Simulation summary

Q: What does DD-r2SCAN give for nickel on the aluminum site in rhombohedral perovskite LaAlO3 (in its lowest form at each charge) (remark: not checked against measurements)?
A: The (0/−) thermodynamic transition level above the valence band edge is 1.82 eV.

Q: What does r2SCAN-D4/SMD//B3LYP-D4 with 12 explicit outer waters give for the aqueous equilibrium [Mn(SO4)(H2O)5] + SO4²⁻ ⇌ [Mn(SO4)2(H2O)4]²⁻ + H2O (ligand, in any protonation state: sulfate) (remark: the same calculation in ωB97M-V/SMD missed its lab check; the method's mean absolute error on like measurements is 2.9 log units)?
A: The log10 of the stability constant at 25 °C is -0.3.

Q: What does transition-state theory with Eckart tunneling on r2SCAN-D4//ωB97X-D3(BJ) give for the gas-phase abstraction Rh(EtCp)(CO)2 + H → Rh(cyclo[C(CH2CH2)CHCHCHCH])(CO)2 + H2 (remark: not checked against measurements)?
A: The log10(k∞/cm³ molecule⁻¹ s⁻¹) at 100 °C is -12.4, the log10(k∞/cm³ molecule⁻¹ s⁻¹) at 200 °C is -12.1, the log10(k∞/cm³ molecule⁻¹ s⁻¹) at 300 °C is -11.8 and the log10(k∞/cm³ molecule⁻¹ s⁻¹) at 400 °C is -11.6.

Task: estimate the HSE06//r2SCAN+rVV10 result for Ge(110), with one H on each top Ge atom, after adsorbing 26.5 O per nm² (1.36 nm² cell) (remark: a rebuilt layer, which a real surface needn't reach; r2SCAN+rVV10 missed its lab check on level shifts).
Answer: modification-induced vacuum level shift, measured against the potential deep inside the slab 1.65 eV

Task: estimate the rev-vdW-DF2 result for CH2CHCHCH adsorbed on the Ir(100) surface.
Answer: nearest surface Ir distance from adsorbate C 2.04 Å, C–H bond length in the adsorbate 1.10 Å and longest C–C bond in the adsorbed species 1.49 Å

Q: What does r2SCAN on HSE06 geometries give for copper on the lanthanum site in hexagonal La2O3 (charge +2, spin 1, about C1 symmetry, nucleus: La with 7 O at 2.29 to 2.69 Å, 2.67 Å from the atom with the most spin) (remark: a lower, rearranged state exists)?
A: The net unpaired spin inside the atomic Voronoi polyhedron is 0.013 electrons.

Task: estimate the r2SCAN + T-matrix and Boltzmann transport result for a phosphorus interstitial defect in m-HfO2 (charge +3, no free-carrier scattering, 1e20 defects/cm³, axes a < b < c) (remark: this method missed its lab check on dopants that give free carriers; the defect's scattering is probably a little low; the host's anharmonic force constants fit less well than usual).
Answer: lattice contribution to the thermal conductivity parallel to a at room temperature 9.92 W/m·K, phonon thermal conductivity in the b direction at room temperature 10.7 W/m·K and lattice thermal conductivity κL along c* at room temperature 8.52 W/m·K

Task: estimate the r2SCAN result for vacancy-mediated niobium diffusion in Re (space group P6_3/mmc) (on Re's site, paired with a vacancy of Re) (remark: this method missed its lab check on differences between solutes).
Answer: diffusion activation energy at the equilibrium vacancy concentration 4.56 eV and diffusion activation energy at constant vacancy concentration 1.31 eV

Q: What does r2SCAN on r2SCAN+rVV10 geometries give for a surface Ta atom (bonded to 5 O, and to O of the adsorbate; 1.9 Å below the adsorbate-free surface's top heavy atom) beside intact adsorbed EtOH on amorphous Ta2O5 surface at a coverage of 4.7 OH per nm² (coverage 0.79 per nm²) (remark: one small patch, and a learned potential made the glass; the surface is metastable, as it has a lower form)?
A: The net Bader charge of the tantalum atom in the ground state is 2.94 e and the Bader charge of Ta with the core hole (hole charge included) is 2.82 e.

Q: What does HSE06 ΔSCF on r2SCAN geometries give for the metal atom (of those within 4 Å) whose 1s level changes most at an O vacancy (charge +2) in a-Ga-Zn-O (cation ratio Ga:Zn = 1:1) (remark: not checked against measurements; a learned potential made the glass; without the cell's charged background, about 0.2 eV higher per unit of positive charge; some sites include a lasting rearrangement of the glass)?
A: The ΔEB(Ga 2p) relative to the Ga average in the defect-free film (mean of 9 sites where the atom is Ga) is 0.91 eV, the Ga 2p CLS (min. of 9 Ga sites, site BE minus average Ga BE in the defect-free film) is 0.47 eV and the Ga 2p core-level binding energy shift relative to the Ga average in the defect-free film (maximum over 9 sites where the atom is Ga) is 1.28 eV.

Q: What does r2SCAN+rVV10 give for the (10-10) surface plane of ZrS2 (space group P-3m1) (1T polytype, 15.9 Å slab, relaxed in the 1×1 cell, cut between atomic planes 1.06 Å apart, with S outermost on both sides) (remark: may be a surface state)?
A: The ionisation potential (vacuum level minus highest occupied level) is 6.73 eV.

Q: What does RPBE//rev-vdW-DF2 give for the reaction 9/4 Pt(s) + O3(g) → 3/4 Pt3O4(s) (remark: not checked against measurements)?
A: The ΔE_elec of reaction is -3.02 eV, the thermodynamic driving force as ΔG of reaction at 200 °C, each gas at 1 bar is -1.95 eV, the thermodynamic driving force as ΔG of reaction at 300 °C, each gas at 1 bar is -1.74 eV and the thermodynamic driving force as ΔG of reaction at 400 °C, each gas at 1 bar is -1.54 eV.

Task: estimate the ωB97M-V/SMD//B3LYP-D4 with 12 explicit outer waters plus a DLPNO-CCSD(T) correction found without them result for the reaction of [Pt(C2H4NO2)(H2O)2]⁺ with C2H4NO2⁻ in water yielding dissolved [Pt(C2H4NO2)2] plus 2 H2O (ligand, in any protonation state: glycinate) (remark: the same calculation in ωB97M-V/SMD missed its lab check; the method's mean absolute error on like measurements is 2.3 log units).
Answer: log10 of the stability constant at 25 °C 15.9

Q: What does r2SCAN give for an H atom (of a hydroxyl; nearest O at 0.997 and 1.56 Å; its O has Zn at 1.90 Å (which has 4 O), Zn at 2.21 Å (5 O), In at 2.30 Å (6 O)) at interstitial H (charge -1; as a hydroxyl; nearest metals Zn at 2.3 Å, Zn at 2.4 Å, Ga at 2.6 Å, Zn at 2.6 Å and In at 3.0 Å) in amorphous mixed oxide of indium, gallium and zinc in the atomic proportions 1:3:6 (remark: such values missed their lab check, which had only other elements; a learned potential made the glass; metals trap two of the electrons, and in HSE06 such forms are almost never as stable as charge +1; includes a lasting rearrangement of the glass)?
A: The C_Q (e²qQ/h) of ²H is 0.191 MHz and the EFG asymmetry parameter η is 0.06.

Q: What does r2SCAN+rVV10 give for the reaction Zr(CH3COO)* + F* + CH3COOH(g) → Zr(CH3COO)2* + HF(g) at a top Zr atom (originally bonded to 6 F) on (100) surface of β-ZrF4 (1.54 nm² cell) (remark: not checked against measurements)?
A: The reaction energy of the ligand uptake step is -0.43 eV.

Task: estimate the DD-PBE0 on HSE06 geometries result for the titanium-sulfur pair (Ti_Al–S_N) in AlN (charge +1, spin 1/2, about Cs symmetry, nucleus: Ti with 4 N at 1.91 to 2.38 Å and 1 S at 2.36 Å, part of the defect and with the most spin).
Answer: net unpaired spin inside the atomic Voronoi polyhedron 0.835 electrons